Calculated properties

With DD-r2SCAN + one-dimensional multiphonon theory with HSE06 coupling, we obtain for Pd on In's site in zinc-blende InP (F-43m) (net spin 2 μB at charge +1 and 3 μB at charge 0) (remark: the same atoms are lower as another defect; the spin is unsure; from an extrapolated curve; such values missed their lab check badly, and real capture can be far faster) a hole trapping cross-section at 300 K, direct multiphonon mechanism, trap charge 0 before capture of 3.4e-14 cm².
With HISS + one-dimensional multiphonon theory with HSE06 coupling, we obtain for Co on Ti's site in rutile TiO2 (P42/mnm) (net spin 1 μB at charge 0 and 2 μB at charge -1, in a metastable form at charge -1) (remark: the same atoms are lower as another defect; a lower electronic state was found; depends on the cell's size; the host also self-traps holes; other routes probably dominate; depends on where the coupling is taken; such values missed their lab check badly, and real capture can be far faster) a hole trapping cross-section at 300 K, direct multiphonon mechanism, trap charge -1 before capture of 3e-19 cm².